DFT results

monoclinic Ag2In3 (C2/m, No. 12) by PBEsol → density ρ 8.815 g/cc
orthorhombic AlCeNi4 (Cmmm, No. 65) by PBE → density ρ 7.704 g/cc, ⟨dNN⟩ 2.515 Å, unit-cell edge length a 5.064 Å, b 8.384 Å, lattice parameter c 4.081 Å, mean distance between the aluminum site and the 8 closest atoms 2.470 Å
monoclinic Co2Pt5RuSi8 (Cm, No. 8) by PBEsol → density ρ 10.66 g/cc, ⟨dNN⟩ 2.336 Å, unit-cell edge length a 11.97 Å, b 6.871 Å, lattice parameter c 5.373 Å, angle between the a and c axes of the conventional cell 90.14 deg
trigonal H6KLaMg (P3m1, No. 156) by r2SCAN → density ρ 3.285 g/cc, ⟨dNN⟩ 2.061 Å, unit-cell edge length a 5.410 Å, lattice parameter c 4.155 Å, mean distance between the lanthanum site and the 6 closest atoms 2.478 Å
rhombohedral AlAs3BiIn3 (R3m, No. 160) by PBEsol → density ρ 5.753 g/cc, ⟨dNN⟩ 2.632 Å, unit-cell edge length a 4.324 Å, lattice parameter c 43.05 Å, mean distance between the bismuth site and the 4 closest atoms 2.793 Å
Co2CrGa Heusler alloy by PBEsol → density ρ 8.856 g/cc, ⟨dNN⟩ 2.443 Å, unit-cell edge length a 5.643 Å, mean distance between the chromium site and the 8 closest atoms 2.443 Å; vs measured: a = 5.805 Å (298 K)
hexagonal ReTe4W (P-6m2, No. 187) by rev-vdW-DF2 → density ρ 9.483 g/cc, ⟨dNN⟩ 2.720 Å, unit-cell edge length a 3.600 Å, lattice parameter c 13.74 Å, mean distance between the tungsten site and the 6 closest atoms 2.748 Å
cubic GePb (F-43m, No. 216) by PBE → density ρ 6.939 g/cc, ⟨dNN⟩ 2.791 Å, unit-cell edge length a 6.446 Å, mean distance between the germanium site and the 4 closest atoms 2.791 Å
B1 scandium mononitride, (001) biaxial strain, ε = +2% by PBE → density ρ 4.124 g/cc, ⟨dNN⟩ 2.236 Å, shortest N nearest-neighbour distance 2.236 Å, distance from nitrogen to the furthest atom in its first coordination sphere 2.304 Å, strain component in the direction normal to (001) -1.036 %; vs measured: unstrained ScN (cubic, Fm-3m): density = 4.21 g/cm³ (theoretical (fully dense) density)
antiperovskite Cr3GaN, (001) biaxial strain, ε = -1% by PBEsol → density ρ 7.495 g/cc, ⟨dNN⟩ 2.031 Å, shortest N nearest-neighbour distance 1.870 Å, distance from nitrogen to the furthest atom in its first coordination sphere 1.899 Å, strain component in the direction normal to (001) 0.532 %
Hg2STe (P4/mmm) by PBE → density ρ 9.084 g/cc, ⟨dNN⟩ 2.944 Å, unit-cell edge length a 4.164 Å, lattice parameter c 5.914 Å, mean distance between the mercury site and the 6 closest atoms 2.948 Å
hexagonal silicon disulfide (SiS2) (P6_222, No. 180) by PBEsol → density ρ 1.960 g/cc, ⟨dNN⟩ 2.144 Å, unit-cell edge length a 6.263 Å, lattice parameter c 6.899 Å, mean distance between the sulfur site and the 2 closest atoms 2.144 Å; vs measured: SiS2 (Ibam): density = 2020 kg/m³ (298 K)